Relaxed structures from a DFT study of an Al vacancy near the interface of pseudomorphic Al0.25Ga0.75N on GaN(0001)

They can include metastable forms and reference structures, such as a clean host or a free molecule. Learned potentials proposed many of the starting structures, and made any amorphous part.

A periodic cell (Al19Ga140N160, charge +4, net moment 1 μB), relaxed in r2SCAN:
319
Lattice="12.7344 0 0 0 11.0283 0 0 0 25.7721" pbc="T T T"
N 6.189 6.95 0.233
N 9.551 1.839 0.649
N 3.152 1.825 0.655
N 6.353 1.825 0.701
N 12.72 1.837 0.701
N 4.733 4.532 0.723
N 1.565 4.592 0.711
N 7.944 4.556 0.697
N 11.129 4.594 0.705
N 3.114 7.364 0.742
N 9.52 7.36 0.669
N 12.699 7.351 0.652
N 1.575 10.104 0.705
N 4.735 10.104 0.702
N 7.96 10.109 0.696
N 11.122 10.103 0.696
Ga 7.969 6.393 1.265
Ga 1.567 0.911 1.356
Ga 11.139 0.918 1.356
Ga 4.724 0.958 1.361
Ga 7.975 0.966 1.359
Ga 3.117 3.634 1.373
Ga 6.324 3.645 1.396
Ga 9.58 3.649 1.375
Ga 12.721 3.662 1.368
Ga 1.524 6.422 1.373
Ga 4.609 6.355 1.357
Ga 11.153 6.413 1.368
Ga 3.138 9.195 1.396
Ga 9.547 9.214 1.387
Ga 12.72 9.182 1.354
Ga 6.345 9.488 1.433
N 7.913 6.445 3.192
N 1.574 0.918 3.295
N 4.756 0.918 3.292
N 7.945 0.918 3.288
N 11.122 0.918 3.291
N 3.159 3.67 3.301
N 6.347 3.67 3.305
N 9.53 3.676 3.294
N 12.712 3.675 3.301
N 1.561 6.43 3.303
N 4.755 6.432 3.26
N 11.114 6.434 3.288
N 3.162 9.192 3.315
N 6.348 9.192 3.283
N 9.533 9.188 3.298
N 12.714 9.185 3.29
Ga 7.938 4.598 3.936
Ga 6.34 7.342 3.931
Ga 9.522 7.349 3.936
Ga 3.157 1.834 3.968
Ga 6.35 1.829 3.965
Ga 9.54 1.837 3.965
Ga 12.717 1.837 3.957
Ga 1.566 4.592 3.965
Ga 4.748 4.585 3.957
Ga 11.128 4.593 3.961
Ga 3.151 7.353 3.958
Ga 12.71 7.356 3.965
Ga 1.563 10.113 3.963
Ga 4.731 10.119 3.977
Ga 7.963 10.118 3.973
Ga 11.136 10.112 3.959
N 3.171 1.837 5.898
N 6.354 1.838 5.893
N 9.535 1.84 5.894
N 12.719 1.838 5.893
N 1.576 4.594 5.897
N 4.76 4.598 5.885
N 7.943 4.606 5.869
N 11.127 4.597 5.891
N 9.526 7.349 5.869
N 3.169 7.35 5.888
N 6.352 7.353 5.86
N 12.715 7.353 5.895
N 1.575 10.109 5.896
N 4.763 10.11 5.897
N 7.943 10.11 5.892
N 11.126 10.109 5.891
Ga 11.13 0.92 6.549
Ga 3.168 3.677 6.548
Ga 6.354 3.681 6.541
Ga 9.534 3.681 6.541
Ga 12.719 3.675 6.55
Ga 1.574 6.432 6.548
Ga 4.761 6.435 6.542
Ga 7.941 6.436 6.541
Ga 11.123 6.434 6.543
Ga 6.353 9.188 6.545
Ga 9.539 9.187 6.544
Ga 1.576 0.92 6.55
Ga 4.762 0.923 6.554
Ga 7.946 0.923 6.553
Ga 3.165 9.189 6.55
Ga 12.719 9.191 6.551
N 1.583 0.922 8.489
N 4.768 0.921 8.49
N 7.95 0.92 8.488
N 11.132 0.921 8.487
N 3.176 3.679 8.487
N 6.36 3.68 8.482
N 9.538 3.681 8.481
N 12.723 3.679 8.49
N 1.582 6.436 8.486
N 4.769 6.437 8.48
N 7.947 6.437 8.478
N 11.129 6.437 8.482
N 3.175 9.192 8.489
N 6.359 9.19 8.482
N 9.541 9.19 8.484
N 12.724 9.193 8.488
Ga 3.175 1.841 9.132
Ga 6.359 1.841 9.133
Ga 9.543 1.842 9.13
Ga 12.726 1.839 9.134
Ga 1.584 4.598 9.132
Ga 4.767 4.599 9.131
Ga 7.951 4.6 9.132
Ga 11.131 4.599 9.131
Ga 3.175 7.352 9.132
Ga 6.358 7.354 9.132
Ga 9.54 7.352 9.133
Ga 12.724 7.354 9.129
Ga 1.582 10.113 9.133
Ga 4.769 10.111 9.133
Ga 7.949 10.11 9.133
Ga 11.134 10.112 9.133
N 3.181 1.842 11.077
N 6.364 1.842 11.082
N 9.548 1.844 11.076
N 12.732 1.839 11.082
N 1.592 4.6 11.08
N 4.772 4.601 11.081
N 7.958 4.602 11.081
N 11.136 4.601 11.082
N 3.182 7.353 11.081
N 6.365 7.356 11.078
N 9.546 7.353 11.082
N 12.731 7.355 11.076
N 1.587 10.114 11.081
N 4.776 10.114 11.082
N 7.954 10.113 11.082
N 11.14 10.114 11.082
Ga 1.591 0.924 11.718
Ga 4.771 0.924 11.717
Ga 7.958 0.925 11.716
Ga 11.139 0.924 11.716
Ga 3.181 3.679 11.717
Ga 6.365 3.682 11.709
Ga 9.547 3.68 11.719
Ga 12.733 3.68 11.706
Ga 1.588 6.438 11.716
Ga 4.775 6.438 11.721
Ga 7.955 6.438 11.722
Ga 11.142 6.439 11.719
Ga 3.181 9.194 11.706
Ga 6.364 9.192 11.721
Ga 9.548 9.193 11.709
Ga 12.732 9.192 11.717
N 1.627 0.942 13.679
N 4.747 0.943 13.679
N 7.992 0.943 13.678
N 11.116 0.943 13.677
N 3.187 3.647 13.679
N 9.552 3.648 13.683
N 0.004 3.682 13.655
N 6.371 3.683 13.66
N 1.565 6.456 13.678
N 4.811 6.457 13.684
N 7.931 6.456 13.689
N 11.177 6.458 13.684
N 0.005 9.16 13.678
N 3.187 9.195 13.655
N 6.37 9.159 13.685
N 9.554 9.194 13.66
Ga 0.005 1.844 14.281
Al 3.186 1.845 14.272
Ga 6.37 1.843 14.281
Al 9.556 1.843 14.268
Ga 1.597 4.602 14.284
Ga 4.777 4.601 14.283
Ga 7.962 4.601 14.289
Ga 11.149 4.6 14.28
Al 0.008 7.359 14.271
Ga 3.186 7.359 14.282
Al 6.371 7.358 14.279
Ga 9.555 7.357 14.287
Ga 1.597 10.116 14.283
Ga 4.776 10.116 14.282
Ga 7.963 10.117 14.28
Ga 11.15 10.116 14.279
N 3.191 1.848 16.175
N 9.561 1.844 16.171
N 0.011 1.881 16.247
N 6.374 1.881 16.249
N 11.186 4.583 16.248
N 0.016 7.36 16.175
N 3.194 7.395 16.25
N 6.379 7.358 16.193
N 7.999 10.102 16.248
N 11.126 10.099 16.245
N 1.572 4.587 16.253
N 4.812 4.585 16.252
N 7.936 4.586 16.271
N 9.56 7.392 16.268
N 1.634 10.098 16.25
N 4.749 10.099 16.251
Ga 1.607 0.928 16.833
Ga 4.774 0.932 16.829
Ga 7.973 0.935 16.825
Ga 11.151 0.93 16.828
Al 0.015 3.681 16.83
Ga 3.191 3.677 16.837
Al 6.365 3.679 16.828
Ga 9.57 3.671 16.821
Ga 1.601 6.444 16.838
Ga 4.781 6.44 16.829
Ga 7.964 6.444 16.835
Ga 11.172 6.439 16.822
Ga 0.013 9.192 16.832
Al 3.19 9.194 16.835
Ga 6.374 9.203 16.823
Al 9.565 9.208 16.818
N 0.018 3.684 18.735
N 6.364 3.679 18.743
N 3.195 9.187 18.745
N 9.572 9.213 18.727
N 1.639 0.944 18.805
N 4.75 0.949 18.803
N 11.127 0.947 18.802
N 8.004 0.954 18.8
N 9.574 3.64 18.802
N 3.199 3.651 18.817
N 1.586 6.461 18.818
N 4.817 6.457 18.811
N 11.21 6.456 18.803
N 0.017 9.159 18.806
N 6.378 9.176 18.803
N 7.944 6.461 18.879
Ga 7.968 4.549 19.329
Al 6.346 7.387 19.344
Ga 9.618 7.393 19.321
Al 3.192 1.848 19.389
Ga 6.372 1.839 19.383
Al 9.571 1.838 19.382
Ga 0.019 1.852 19.384
Ga 1.6 4.601 19.391
Ga 4.784 4.605 19.399
Ga 11.173 4.595 19.379
Al 0.034 7.364 19.391
Ga 3.203 7.363 19.408
Ga 1.612 10.115 19.39
Ga 4.769 10.124 19.375
Ga 7.982 10.127 19.365
Ga 11.168 10.123 19.381
N 9.567 1.847 21.288
N 3.194 1.852 21.293
N 0.036 7.358 21.298
N 6.38 7.385 21.295
N 8.02 10.107 21.342
N 0.017 1.885 21.358
N 6.378 1.881 21.364
N 1.572 4.586 21.368
N 4.827 4.604 21.403
N 7.94 4.568 21.375
N 11.191 4.583 21.361
N 3.242 7.381 21.417
N 9.597 7.407 21.363
N 1.647 10.091 21.367
N 4.748 10.102 21.352
N 11.132 10.097 21.358
Ga 7.992 6.443 21.479
Ga 1.608 0.926 21.945
Ga 4.769 0.932 21.936
Ga 7.982 0.937 21.934
Ga 11.162 0.931 21.932
Ga 3.184 3.676 21.944
Al 6.366 3.67 21.944
Ga 9.586 3.668 21.927
Ga 11.196 6.433 21.925
Ga 0.023 9.193 21.946
Ga 6.386 9.227 21.891
Al 9.572 9.218 21.926
Al 0.019 3.678 21.953
Ga 1.62 6.436 21.957
Ga 4.846 6.45 21.984
Al 3.2 9.195 21.961
N 9.562 9.217 23.839
N 6.371 9.46 23.817
N 1.623 0.938 23.913
N 11.129 0.95 23.903
N 4.718 0.954 23.913
N 8.014 0.966 23.915
N 3.173 3.641 23.917
N 9.571 3.64 23.905
N 0.002 3.687 23.857
N 6.347 3.652 23.855
N 11.216 6.447 23.903
N 1.61 6.452 23.929
N 0.009 9.146 23.919
N 3.189 9.182 23.87
N 4.948 6.485 24.103
Al 3.155 1.835 24.532
Ga 6.348 1.772 24.524
Al 9.591 1.812 24.529
Ga 0.015 1.854 24.526
Ga 1.581 4.595 24.539
Ga 11.17 4.589 24.542
Al 0.066 7.358 24.534
Ga 1.591 10.119 24.53
Ga 4.717 10.138 24.532
Ga 8.007 10.148 24.531
Ga 11.198 10.156 24.524
Ga 7.946 4.235 24.623
Ga 4.751 4.469 24.584
Ga 3.161 7.399 24.598
Ga 9.878 7.55 24.61
N 6.157 6.762 24.744

A periodic cell (Al19Ga140N160, charge +4, net moment 1 μB), relaxed in r2SCAN:
319
Lattice="12.7344 0 0 0 11.0283 0 0 0 25.7721" pbc="T T T"
N 6.426 7.34 0.386
N 0.004 1.843 0.705
N 3.179 1.839 0.655
N 6.371 1.842 0.704
N 9.562 1.837 0.66
N 1.591 4.598 0.713
N 4.781 4.579 0.7
N 7.962 4.582 0.711
N 11.148 4.601 0.705
N 0.009 7.361 0.654
N 3.179 7.367 0.697
N 9.572 7.371 0.706
N 1.601 10.108 0.703
N 4.768 10.114 0.708
N 7.984 10.114 0.703
N 11.149 10.111 0.706
Ga 1.584 0.923 1.347
Ga 7.989 0.945 1.343
Ga 11.147 0.92 1.341
Ga 4.764 0.951 1.346
Ga 9.582 3.65 1.343
Ga 11.172 6.434 1.343
Ga -0.001 9.194 1.345
Ga 3.136 3.639 1.369
Ga 6.406 3.657 1.384
Ga 12.723 3.669 1.356
Ga 4.624 6.345 1.375
Ga 8.135 6.348 1.38
Ga 1.539 6.419 1.368
Ga 3.182 9.233 1.385
Ga 9.573 9.201 1.363
Ga 6.383 9.391 1.384
N 1.598 0.923 3.292
N 4.776 0.921 3.289
N 7.963 0.921 3.289
N 11.145 0.923 3.291
N 0.004 3.68 3.299
N 3.188 3.677 3.296
N 6.369 3.676 3.306
N 9.554 3.677 3.29
N 1.597 6.437 3.296
N 4.784 6.438 3.259
N 7.957 6.438 3.275
N 11.149 6.437 3.289
N 0.005 9.19 3.291
N 3.186 9.192 3.306
N 6.371 9.185 3.276
N 9.557 9.194 3.303
Ga 0.001 1.841 3.942
Ga 6.372 1.83 3.948
Ga 9.559 1.839 3.945
Ga 11.147 4.597 3.942
Ga 6.377 7.355 3.936
Ga 9.569 7.364 3.948
Ga 1.584 10.117 3.948
Ga 7.981 10.118 3.949
Ga 11.152 10.118 3.943
Ga 3.183 1.833 3.953
Ga 1.588 4.594 3.951
Ga 4.78 4.58 3.953
Ga 7.968 4.585 3.951
Ga 3.174 7.364 3.954
Ga 12.733 7.361 3.951
Ga 4.77 10.118 3.953
N 0.004 1.84 5.888
N 3.188 1.841 5.892
N 6.37 1.84 5.889
N 9.553 1.84 5.889
N 1.596 4.598 5.89
N 4.779 4.601 5.885
N 7.962 4.599 5.886
N 11.146 4.598 5.887
N 0.004 7.354 5.891
N 3.191 7.352 5.885
N 6.369 7.353 5.869
N 9.552 7.353 5.886
N 1.596 10.112 5.89
N 4.781 10.111 5.887
N 7.96 10.11 5.886
N 11.147 10.111 5.888
Ga 1.593 0.922 6.536
Ga 4.779 0.922 6.538
Ga 7.963 0.922 6.535
Ga 11.147 0.921 6.532
Ga 0.002 3.677 6.534
Ga 3.185 3.678 6.537
Ga 6.372 3.677 6.536
Ga 9.557 3.677 6.534
Ga 1.594 6.434 6.537
Ga 4.78 6.436 6.537
Ga 7.963 6.436 6.533
Ga 11.146 6.433 6.534
Ga 0.003 9.194 6.536
Ga 3.186 9.194 6.537
Ga 6.372 9.191 6.534
Ga 9.557 9.193 6.534
N 1.593 0.922 8.482
N 4.776 0.92 8.482
N 7.958 0.92 8.48
N 11.143 0.922 8.479
N 0.001 3.679 8.483
N 3.185 3.68 8.481
N 6.367 3.679 8.482
N 9.55 3.679 8.479
N 1.594 6.436 8.481
N 4.777 6.436 8.479
N 7.957 6.436 8.477
N 11.143 6.436 8.48
N 0.001 9.193 8.481
N 3.185 9.192 8.482
N 6.367 9.19 8.477
N 9.551 9.192 8.481
Ga 3.182 1.841 9.125
Ga 6.366 1.839 9.126
Ga 9.55 1.84 9.122
Ga 12.733 1.84 9.125
Ga 1.592 4.599 9.127
Ga 4.774 4.599 9.128
Ga 7.959 4.599 9.126
Ga 11.14 4.598 9.124
Ga -0.001 7.355 9.124
Ga 3.183 7.353 9.128
Ga 6.366 7.354 9.127
Ga 9.549 7.353 9.124
Ga 1.589 10.113 9.126
Ga 4.776 10.111 9.127
Ga 7.956 10.112 9.125
Ga 11.142 10.113 9.124
N 0.001 1.838 11.073
N 3.185 1.841 11.07
N 6.368 1.839 11.074
N 9.552 1.84 11.066
N 1.596 4.599 11.076
N 4.774 4.6 11.076
N 7.961 4.599 11.074
N 11.141 4.598 11.072
N 0.002 7.354 11.069
N 3.186 7.351 11.076
N 6.367 7.354 11.071
N 9.55 7.351 11.072
N 1.591 10.113 11.075
N 4.779 10.112 11.075
N 7.956 10.112 11.072
N 11.146 10.113 11.072
Ga 1.597 0.922 11.72
Ga 4.778 0.922 11.72
Ga 7.965 0.922 11.719
Ga 11.144 0.922 11.719
Ga 0.003 3.678 11.708
Ga 3.188 3.676 11.723
Ga 6.371 3.678 11.711
Ga 9.555 3.676 11.719
Ga 1.594 6.437 11.723
Ga 4.781 6.436 11.725
Ga 7.961 6.436 11.722
Ga 11.148 6.436 11.719
Ga 0.003 9.19 11.719
Ga 3.187 9.191 11.711
Ga 6.371 9.189 11.723
Ga 9.555 9.192 11.707
N -0.001 3.679 13.648
N 9.551 9.193 13.646
N 1.622 0.94 13.672
N 4.744 0.939 13.672
N 7.989 0.939 13.67
N 11.111 0.939 13.671
N 3.184 3.644 13.678
N 9.55 3.643 13.67
N 6.365 3.679 13.653
N 1.562 6.454 13.677
N 4.805 6.453 13.68
N 7.926 6.454 13.675
N 11.172 6.453 13.67
N 3.183 9.191 13.653
N 6.367 9.156 13.676
N 12.733 9.158 13.671
Al 3.182 1.839 14.278
Ga 6.366 1.839 14.29
Al 9.549 1.841 14.278
Ga 12.731 1.84 14.29
Ga 1.587 4.597 14.289
Ga 4.774 4.598 14.297
Ga 7.959 4.597 14.289
Ga 11.139 4.598 14.29
Ga 3.182 7.354 14.297
Al 6.366 7.354 14.284
Ga 9.55 7.356 14.288
Al 12.73 7.356 14.277
Ga 1.587 10.113 14.289
Ga 4.774 10.113 14.289
Ga 7.959 10.113 14.289
Ga 11.14 10.113 14.29
N 3.182 1.838 16.171
N 9.55 1.841 16.17
N 6.367 1.874 16.245
N 12.732 1.876 16.244
N 1.556 4.578 16.245
N 7.929 4.578 16.243
N 11.17 4.581 16.244
N 6.364 7.353 16.184
N 9.55 7.391 16.241
N 12.73 7.355 16.17
N 1.619 10.095 16.244
N 4.743 10.096 16.244
N 7.991 10.095 16.241
N 11.11 10.094 16.244
N 4.805 4.581 16.263
N 3.184 7.389 16.262
Ga 1.592 0.925 16.842
Ga 4.77 0.926 16.844
Ga 7.967 0.924 16.844
Ga 11.134 0.924 16.844
Ga 3.174 3.665 16.834
Al 6.375 3.673 16.836
Ga 9.551 3.67 16.845
Al 12.728 3.677 16.839
Ga 1.574 6.436 16.834
Ga 4.783 6.44 16.848
Ga 7.962 6.435 16.836
Ga 11.144 6.438 16.844
Al 3.181 9.202 16.834
Ga 6.369 9.195 16.836
Al 9.55 9.192 16.841
Ga 12.73 9.187 16.843
N 6.377 3.67 18.736
N 12.728 3.679 18.735
N 3.179 9.207 18.733
N 9.548 9.191 18.735
N 1.618 0.941 18.805
N 4.742 0.94 18.807
N 7.993 0.939 18.805
N 11.106 0.94 18.803
N 3.171 3.632 18.804
N 9.547 3.641 18.806
N 1.543 6.45 18.803
N 7.934 6.451 18.796
N 11.169 6.453 18.806
N 6.369 9.167 18.796
N 12.73 9.154 18.805
N 4.806 6.455 18.865
Ga 4.779 4.545 19.341
Ga 3.138 7.385 19.34
Al 3.178 1.828 19.396
Ga 6.373 1.834 19.4
Al 9.55 1.841 19.4
Ga 12.725 1.847 19.396
Ga 1.572 4.588 19.391
Ga 7.961 4.598 19.405
Ga 11.141 4.595 19.401
Al 6.409 7.38 19.361
Ga 9.551 7.363 19.406
Al 12.717 7.358 19.397
Ga 1.583 10.115 19.395
Ga 4.776 10.112 19.401
Ga 7.97 10.112 19.404
Ga 11.131 10.111 19.398
N 3.182 1.837 21.296
N 9.548 1.842 21.295
N 6.386 7.37 21.283
N 12.726 7.355 21.296
N 6.365 1.876 21.37
N 12.73 1.881 21.362
N 1.554 4.578 21.367
N 4.802 4.562 21.373
N 7.92 4.586 21.372
N 11.17 4.58 21.366
N 3.164 7.397 21.371
N 9.537 7.392 21.37
N 1.621 10.09 21.365
N 4.743 10.087 21.367
N 7.989 10.086 21.366
N 11.107 10.093 21.364
Ga 4.781 6.441 21.496
Ga 1.584 0.925 21.941
Ga 3.161 3.659 21.935
Al 6.384 3.671 21.947
Ga 1.559 6.429 21.934
Al 3.184 9.211 21.943
Ga 4.771 0.92 21.956
Ga 7.972 0.916 21.954
Ga 11.132 0.924 21.955
Ga 9.548 3.67 21.959
Al 12.721 3.676 21.959
Ga 7.942 6.445 22.006
Ga 11.13 6.437 21.956
Ga 6.37 9.185 22.002
Al 9.549 9.192 21.961
Ga 12.724 9.189 21.952
N 1.608 0.948 23.91
N 8.015 0.94 23.921
N 11.112 0.941 23.921
N 4.73 0.953 23.928
N 3.161 3.632 23.916
N 9.554 3.63 23.925
N 0.001 3.684 23.861
N 6.386 3.667 23.857
N 1.541 6.446 23.914
N 7.987 6.417 23.938
N 11.169 6.451 23.921
N 0.002 9.15 23.923
N 3.184 9.216 23.855
N 6.373 9.248 23.92
N 9.562 9.195 23.862
Al 3.156 1.796 24.529
Ga 6.398 1.78 24.518
Al 9.563 1.839 24.527
Ga 12.717 1.853 24.522
Ga 1.563 4.586 24.542
Ga 7.979 4.604 24.525
Ga 11.137 4.597 24.518
Ga 9.539 7.372 24.514
Al 12.678 7.362 24.527
Ga 4.799 10.109 24.52
Ga 7.975 10.092 24.507
Ga 11.135 10.117 24.522
Ga 1.549 10.153 24.524
Ga 4.79 4.226 24.62
Ga 2.874 7.551 24.618
N 6.27 7.249 24.971

A periodic cell (Al19Ga140N160, net moment 1 μB), relaxed in r2SCAN:
319
Lattice="12.7344 0 0 0 11.0283 0 0 0 25.7721" pbc="T T T"
N 0.001 1.842 0.715
N 3.179 1.838 0.671
N 6.368 1.839 0.716
N 9.557 1.838 0.672
N 1.59 4.597 0.714
N 4.776 4.582 0.719
N 7.96 4.583 0.722
N 11.146 4.597 0.714
N 0.002 7.356 0.671
N 3.175 7.36 0.72
N 9.564 7.36 0.721
N 1.594 10.109 0.717
N 4.765 10.116 0.723
N 7.973 10.117 0.721
N 11.144 10.11 0.717
N 6.372 7.355 0.884
Ga 1.594 0.922 1.344
Ga 4.768 0.928 1.344
Ga 7.969 0.928 1.344
Ga 11.14 0.922 1.343
Ga 3.176 3.666 1.345
Ga 9.558 3.667 1.344
Ga 1.581 6.435 1.346
Ga 4.763 6.426 1.327
Ga 7.978 6.426 1.328
Ga 11.153 6.437 1.344
Ga 0 9.186 1.344
Ga 6.371 9.21 1.328
Ga -0.001 3.677 1.352
Ga 6.371 3.673 1.362
Ga 3.183 9.196 1.364
Ga 9.554 9.193 1.361
N 1.593 0.92 3.299
N 4.772 0.924 3.299
N 7.963 0.924 3.299
N 11.143 0.92 3.299
N 0.001 3.677 3.304
N 3.182 3.674 3.299
N 6.368 3.676 3.309
N 9.555 3.673 3.299
N 1.589 6.435 3.299
N 4.769 6.429 3.298
N 7.97 6.429 3.302
N 11.148 6.435 3.299
N 0.001 9.189 3.3
N 3.183 9.192 3.311
N 6.368 9.202 3.302
N 9.553 9.192 3.31
Ga 0.001 1.839 3.936
Ga 3.183 1.839 3.941
Ga 6.368 1.837 3.938
Ga 9.553 1.839 3.94
Ga 1.592 4.596 3.937
Ga 4.774 4.594 3.937
Ga 7.963 4.594 3.937
Ga 11.144 4.597 3.936
Ga 0.001 7.354 3.941
Ga 3.182 7.352 3.937
Ga 6.37 7.354 3.916
Ga 9.555 7.352 3.937
Ga 1.59 10.111 3.938
Ga 4.777 10.114 3.938
Ga 7.961 10.114 3.937
Ga 11.145 10.111 3.938
N 0.001 1.839 5.891
N 3.184 1.839 5.893
N 6.367 1.838 5.892
N 9.552 1.839 5.893
N 1.592 4.596 5.891
N 4.775 4.595 5.891
N 7.96 4.594 5.892
N 11.143 4.596 5.891
N 0.001 7.353 5.894
N 3.183 7.353 5.891
N 6.368 7.353 5.881
N 9.553 7.353 5.892
N 1.591 10.111 5.892
N 4.775 10.111 5.892
N 7.96 10.111 5.892
N 11.144 10.111 5.892
Ga 1.591 0.92 6.528
Ga 4.776 0.92 6.529
Ga 7.959 0.92 6.528
Ga 11.144 0.92 6.528
Ga 0 3.677 6.528
Ga 3.184 3.677 6.528
Ga 6.368 3.676 6.527
Ga 9.552 3.677 6.528
Ga 1.593 6.433 6.528
Ga 4.778 6.435 6.523
Ga 7.958 6.435 6.522
Ga 11.143 6.433 6.528
Ga 0 9.191 6.529
Ga 3.184 9.191 6.528
Ga 6.368 9.189 6.522
Ga 9.552 9.191 6.528
N 1.591 0.919 8.482
N 4.775 0.919 8.482
N 7.959 0.919 8.482
N 11.143 0.919 8.482
N 0 3.676 8.484
N 3.183 3.677 8.481
N 6.367 3.676 8.483
N 9.551 3.677 8.482
N 1.592 6.433 8.482
N 4.775 6.434 8.478
N 7.958 6.434 8.478
N 11.142 6.433 8.482
N 0 9.191 8.482
N 3.183 9.19 8.483
N 6.367 9.19 8.478
N 9.551 9.191 8.484
Ga 0 1.837 9.119
Ga 3.183 1.838 9.116
Ga 6.367 1.837 9.118
Ga 9.551 1.838 9.116
Ga 1.593 4.596 9.119
Ga 4.774 4.597 9.117
Ga 7.96 4.597 9.117
Ga 11.141 4.596 9.119
Ga 0 7.352 9.117
Ga 3.184 7.351 9.117
Ga 6.367 7.352 9.114
Ga 9.55 7.351 9.117
Ga 1.591 10.11 9.119
Ga 4.777 10.11 9.117
Ga 7.957 10.11 9.117
Ga 11.143 10.11 9.119
N -0.001 1.835 11.073
N 3.183 1.838 11.068
N 6.367 1.835 11.073
N 9.55 1.838 11.068
N 1.593 4.596 11.073
N 4.772 4.596 11.072
N 7.961 4.596 11.072
N 11.14 4.596 11.073
N 3.183 7.349 11.073
N 9.55 7.349 11.072
N -0.001 7.352 11.068
N 6.367 7.352 11.067
N 1.589 10.111 11.073
N 4.777 10.11 11.072
N 7.956 10.11 11.072
N 11.144 10.111 11.073
Ga 1.592 0.92 11.712
Ga 4.773 0.919 11.711
Ga 7.96 0.919 11.711
Ga 11.14 0.92 11.712
Ga -0.001 3.676 11.701
Ga 3.183 3.674 11.711
Ga 6.366 3.676 11.7
Ga 9.55 3.674 11.711
Ga 1.59 6.434 11.711
Ga 4.776 6.434 11.711
Ga 7.956 6.434 11.711
Ga 11.143 6.434 11.711
Ga -0.001 9.188 11.711
Ga 3.183 9.19 11.7
Ga 6.366 9.188 11.711
Ga 9.55 9.19 11.7
N 6.365 3.676 13.646
N 12.732 3.675 13.647
N 3.182 9.19 13.647
N 9.549 9.19 13.646
N 1.621 0.937 13.67
N 4.743 0.936 13.67
N 7.989 0.936 13.67
N 11.11 0.937 13.671
N 3.182 3.64 13.671
N 9.549 3.64 13.67
N 1.559 6.45 13.67
N 4.805 6.451 13.67
N 7.926 6.45 13.67
N 11.172 6.451 13.67
N 6.366 9.154 13.67
N 12.733 9.154 13.67
Al 3.182 1.837 14.274
Ga 6.366 1.837 14.285
Al 9.55 1.838 14.274
Ga 12.733 1.838 14.287
Ga 1.589 4.594 14.286
Ga 4.774 4.594 14.286
Ga 7.957 4.594 14.286
Ga 11.141 4.594 14.287
Ga 3.182 7.352 14.286
Al 6.366 7.352 14.274
Ga 9.549 7.352 14.286
Al 12.732 7.352 14.273
Ga 1.59 10.109 14.286
Ga 4.774 10.108 14.286
Ga 7.958 10.109 14.286
Ga 11.141 10.109 14.286
N 3.182 1.836 16.166
N 9.549 1.837 16.167
N 6.366 1.872 16.24
N 12.732 1.873 16.243
N 1.558 4.576 16.242
N 4.804 4.576 16.242
N 7.926 4.576 16.242
N 11.172 4.576 16.242
N 3.181 7.387 16.242
N 6.365 7.351 16.167
N 9.549 7.387 16.241
N 12.732 7.352 16.166
N 1.62 10.091 16.241
N 4.743 10.091 16.241
N 7.988 10.091 16.241
N 11.11 10.091 16.241
Ga 1.595 0.922 16.847
Ga 4.768 0.922 16.846
Ga 7.963 0.922 16.846
Ga 11.134 0.922 16.848
Ga 3.18 3.667 16.845
Al 6.366 3.673 16.84
Ga 9.549 3.668 16.847
Al 12.731 3.675 16.844
Ga 1.582 6.435 16.844
Ga 4.779 6.436 16.845
Ga 7.951 6.435 16.846
Ga 11.147 6.436 16.846
Al 3.181 9.191 16.839
Ga 6.365 9.182 16.846
Al 9.55 9.19 16.84
Ga 12.732 9.183 16.846
N 6.366 3.67 18.729
N 12.731 3.676 18.735
N 3.179 9.192 18.728
N 9.55 9.19 18.729
N 1.621 0.937 18.804
N 4.74 0.937 18.802
N 7.99 0.938 18.802
N 11.107 0.938 18.804
N 3.178 3.634 18.8
N 9.549 3.636 18.802
N 1.553 6.45 18.8
N 4.805 6.45 18.804
N 7.923 6.451 18.803
N 11.173 6.451 18.802
N 6.365 9.15 18.803
N 12.732 9.151 18.803
Al 3.181 1.835 19.407
Ga 6.366 1.841 19.41
Al 9.549 1.837 19.409
Ga 12.731 1.844 19.41
Ga 1.583 4.591 19.408
Ga 4.779 4.583 19.397
Ga 7.951 4.588 19.405
Ga 11.145 4.592 19.411
Ga 3.175 7.361 19.396
Al 6.366 7.351 19.401
Ga 9.55 7.36 19.405
Al 12.73 7.352 19.407
Ga 1.594 10.105 19.408
Ga 4.766 10.105 19.405
Ga 7.966 10.105 19.406
Ga 11.134 10.105 19.409
N 3.182 1.834 21.296
N 9.549 1.838 21.297
N 6.363 7.349 21.3
N 12.73 7.353 21.295
N 6.365 1.869 21.369
N 12.732 1.878 21.368
N 1.557 4.576 21.367
N 4.807 4.564 21.351
N 7.92 4.57 21.358
N 11.171 4.578 21.369
N 3.174 7.394 21.351
N 9.55 7.395 21.357
N 1.621 10.09 21.367
N 4.736 10.086 21.358
N 7.996 10.087 21.357
N 11.109 10.092 21.367
Ga 4.779 6.434 21.919
Ga 1.595 0.923 21.97
Ga 4.766 0.915 21.974
Ga 7.966 0.916 21.975
Ga 11.134 0.924 21.972
Ga 3.181 3.664 21.968
Al 6.366 3.67 21.969
Ga 9.545 3.669 21.975
Al 12.73 3.678 21.973
Ga 1.58 6.438 21.967
Ga 7.946 6.439 21.968
Ga 11.142 6.44 21.974
Al 3.181 9.191 21.968
Ga 6.367 9.176 21.971
Al 9.55 9.19 21.971
Ga 12.731 9.183 21.971
N 4.536 6.293 23.829
N 1.619 0.938 23.928
N 4.728 0.948 23.931
N 11.113 0.939 23.93
N 8.008 0.952 23.931
N 3.166 3.619 23.927
N 9.56 3.626 23.931
N 6.367 3.664 23.866
N 12.731 3.678 23.867
N 8.116 6.343 23.868
N 1.538 6.453 23.926
N 11.191 6.457 23.929
N 0 9.152 23.93
N 3.175 9.196 23.865
N 9.561 9.196 23.866
N 6.37 9.367 23.87
Al 3.171 1.829 24.545
Ga 6.37 1.825 24.532
Al 9.56 1.837 24.546
Ga 12.732 1.846 24.534
Ga 1.582 4.594 24.532
Ga 11.143 4.599 24.531
Ga 9.564 7.376 24.547
Al 12.728 7.359 24.545
Ga 1.587 10.113 24.535
Ga 7.986 10.11 24.547
Ga 11.143 10.111 24.535
Ga 4.78 4.528 24.555
Ga 7.949 4.571 24.55
Ga 3.134 7.39 24.556
Ga 4.754 10.108 24.55
